Crystal; System; Functional; Remark; Mean O-Mo ICOHP for added O bonded to 3 Mo [eV]; Mean oxygen–molybdenum bond order (ICOBI) for added oxygen bound to 3 Mo
monolayer MoS₂ with O_S substitutions at a density of 8.6 nm⁻²; 1.40 nm² cell; r2SCAN+rVV10; from a provisional projection; -3.51; 0.54